Computed values

Crystal, Symmetry, System, Functional, Result
double perovskite Ba2CaIrO6(1 0 0), -, "top layer CaIrO4, then O and, on the other side, top layer O, then 2 Ba", r²SCAN, average surface formation energy 1.14 J m-2; filled surface-state level above Ev 0.36 eV; azimuthally averaged mean surface stress (tensile > 0) 1.1 N/m
C1 Co3 Sc1(1 1 1), "Pm-3m, #221", "top layer ScCo3, then C and, on the other side, top layer C, then ScCo3", r²SCAN, average surface formation energy 2.41 J m-2; azimuthally averaged mean surface stress (tensile > 0) 1.9 N/m
Pd3Bi2S2, I213, "(211) surface, ending in Pd over S, Bi and Pd and, on the other side, ending in S over PdBi, Pd, Pd and Pd", r²SCAN, average surface formation energy 0.69 J m-2; azimuthally averaged mean surface stress (tensile > 0) 0.6 N/m
In4GeS3, I4/mmm, "(001) surface, ending in In2S2 over In2GeS and, on the other side, ending in In2GeS over In2S2", r²SCAN, average surface formation energy 0.34 J m-2; azimuthally averaged mean surface stress (tensile > 0) 1.3 N/m
MgCdSn2As4, I-4, "(110) surface, ending in MgSnAs2 over CdSnAs2 and, on the other side, ending in CdSnAs2 over MgSnAs2", r2SCAN+rVV10, average surface formation energy 0.73 J m-2; azimuthally averaged mean surface stress (tensile > 0) 0.6 N/m
Mn3Pt, P-4m2, "(100) surface, ending in 2 Mn over MnPt and, on the other side, ending in MnPt over 2 Mn", r²SCAN, average surface formation energy 1.82 J m-2; azimuthally averaged mean surface stress (tensile > 0) 1.0 N/m
spinel MnCr2S4(1 0 0), -, "top layer half a layer of Mn, then 2 S", r²SCAN, average surface formation energy 0.85 J m-2; filled surface-state level above Ev 0.92 eV; azimuthally averaged mean surface stress (tensile > 0) -0.4 N/m
C1 O1 Zr6(0001), "P-31c, #163", "top layer 3 Zr, then C and, on the other side, top layer O, then 3 Zr", r²SCAN, average surface formation energy 1.78 J m-2; azimuthally averaged mean surface stress (tensile > 0) 1.0 N/m
hexagonal Laves phase ZrAl2(10-11), -, "top layer 2 Al, then Al and, on the other side, top layer Zr, then ZrAl", r²SCAN, average surface formation energy 1.83 J m-2; azimuthally averaged mean surface stress (tensile > 0) 2.4 N/m
Ga1 Mg1 O4 V1(1 0 1), "Imma, #74", "top layer half a layer of O, then Ga and, on the other side, top layer half a layer of O, then MgV2", r2SCAN+U, average surface formation energy 1.91 J m-2; azimuthally averaged mean surface stress (tensile > 0) 1.6 N/m
K2Na(NH2)3, P42/m, "(001) surface, ending in half a plane of K over 2 H", r²SCAN, average surface formation energy 0.25 J m-2; filled surface-state level above Ev 0.47 eV; azimuthally averaged mean surface stress (tensile > 0) 0.0 N/m
CoN, F-43m, "(111) surface, ending in Co over N and, on the other side, ending in N over Co", r²SCAN, average surface formation energy 1.40 J m-2; azimuthally averaged mean surface stress (tensile > 0) 3.1 N/m
O6 Re1 Sr2 Yb1(3 1 1), "Fm-3m, #225", "top layer SrO (out of SrO2), then O and, on the other side, top layer O (out of SrO2), then Re", r²SCAN, average surface formation energy 1.15 J m-2; azimuthally averaged mean surface stress (tensile > 0) 0.9 N/m
C15 CaAl2, Fd-3m, "(111) surface, ending in half a plane of Ca over Al and, on the other side, ending in half a plane of Ca over 3 Al", r²SCAN, average surface formation energy 1.03 J m-2; azimuthally averaged mean surface stress (tensile > 0) 1.1 N/m
Co3Al2Si3, P-1, "(001) surface, ending in Si over Co and Si and, on the other side, ending in Al over Co and Si", r²SCAN, average surface formation energy 1.65 J m-2; azimuthally averaged mean surface stress (tensile > 0) 3.2 N/m
Ge2 Mn1 Ru1 Y1(1 0 3), "I-4m2, #119", "top layer half a layer of Mn, then Ge and, on the other side, top layer half a layer of Mn, then Ru", r²SCAN, average surface formation energy 1.46 J m-2; azimuthally averaged mean surface stress (tensile > 0) 0.9 N/m
BaSrAs2, P-62m, "(10-11) surface, ending in Sr over BaAs and, on the other side, ending in BaAs over SrAs", r2SCAN+rVV10, average surface formation energy 0.80 J m-2; azimuthally averaged mean surface stress (tensile > 0) 0.3 N/m
In1 Ru2 Y2(1 0 1), "Immm, #71", "top layer In, then Y and, on the other side, top layer Y, then 2 Ru", r²SCAN, average surface formation energy 1.55 J m-2; azimuthally averaged mean surface stress (tensile > 0) 2.2 N/m
P2 Si2 Ti5(1 1 0), "Cmce, #64", "top layer TiP, then TiP and, on the other side, top layer Si, then Ti", r²SCAN, average surface formation energy 2.20 J m-2; azimuthally averaged mean surface stress (tensile > 0) 0.7 N/m
Ca4 S5 Y1(1 0 1), "I4/mmm, #139", "top layer half a layer of Ca, then S, Ca, S, Ca, S and Ca and, on the other side, top layer half a layer of Ca, then S and Y", r²SCAN, average surface formation energy 1.14 J m-2; azimuthally averaged mean surface stress (tensile > 0) 0.0 N/m
Fe4 Mn1 Si3(0 1 1), "Amm2, #38", "top layer 2 Si, then 2 Fe and Fe and, on the other side, top layer 2 Si, then 2 Fe and 2 Fe", r²SCAN, average surface formation energy 2.06 J m-2; azimuthally averaged mean surface stress (tensile > 0) 3.4 N/m
Pd2 Ta3(1 0 1), "I4/mmm, #139", "top layer Ta, then Pd, Ta and Ta and, on the other side, top layer Pd, then Ta and Ta", r²SCAN, average surface formation energy 2.74 J m-2; azimuthally averaged mean surface stress (tensile > 0) 2.5 N/m
In7 Pt3(1 0 0), "Im-3m, #229", "top layer 2 In (out of PtIn4), then 2 In and, on the other side, top layer PtIn2 (out of PtIn4), then Pt4In4", r²SCAN, average surface formation energy 1.12 J m-2; azimuthally averaged mean surface stress (tensile > 0) 0.8 N/m
V2O3, Iba2, "(110) surface, ending in O over VO and, on the other side, ending in V over 3 O", r2SCAN+U, average surface formation energy 1.44 J m-2; azimuthally averaged mean surface stress (tensile > 0) 1.3 N/m
TiTa3B4, Pmm2, "(001) surface, ending in Ti over B and, on the other side, ending in Ta over B, B, Ta and Ta", r²SCAN, average surface formation energy 3.38 J m-2; azimuthally averaged mean surface stress (tensile > 0) 4.5 N/m
BiSn3Se6, P21/m, "(100) surface, ending in Sn over Se (out of SnSe), Se, Bi and Se and, on the other side, ending in Sn over Se, Se, Sn (out of SnSe), Se and Sn", r2SCAN+rVV10, average surface formation energy 0.33 J m-2; azimuthally averaged mean surface stress (tensile > 0) 0.5 N/m
ordered MgSnAs1.5P0.5(0 0 1), "C2, #5", "top layer half a layer of As, then Mg", r2SCAN+rVV10, average surface formation energy 0.87 J m-2; depth of empty surface states below the conduction band minimum 0.34 eV; azimuthally averaged mean surface stress (tensile > 0) 2.0 N/m
ordered HfCoIrGa0.5Al0.5(1 0 1), "P-4m2, #115", "top layer 2 Co, then GaAl and, on the other side, top layer 2 Hf, then 2 Ir", r²SCAN, average surface formation energy 2.30 J m-2; azimuthally averaged mean surface stress (tensile > 0) 3.1 N/m
ordered Hg0.5Cd0.5Se(1 0 1), "I-42d, #122", "top layer half a layer of Se, then Hg, Se and Cd", r2SCAN+rVV10, average surface formation energy 0.45 J m-2; filled surface-state level above Ev 0.34 eV; azimuthally averaged mean surface stress (tensile > 0) 0.3 N/m
La3 N3 Pt2 Si2(0 0 1), "I4/mmm, #139", "top layer N, then La and, on the other side, top layer LaN, then N", r²SCAN, average surface formation energy 1.03 J m-2; azimuthally averaged mean surface stress (tensile > 0) 1.8 N/m
Fe2VGa, Fm-3m, "(111) surface, ending in half a plane of Fe over V and, on the other side, ending in half a plane of Fe over Ga", r²SCAN, average surface formation energy 2.47 J m-2; azimuthally averaged mean surface stress (tensile > 0) 1.0 N/m
Co1 O4 Sb2(1 0 0), "P4_2/m, #84", "top layer SbO2 (out of Sb2O2), then Sb, O, O, 2 Co, O, O, Sb, SbO2, Sb2O2 and O and, on the other side, top layer SbO2, then Sb (out of Sb2O2) and O", r2SCAN+U, average surface formation energy 0.44 J m-2; filled surface-state level above Ev 0.54 eV; azimuthally averaged mean surface stress (tensile > 0) 0.2 N/m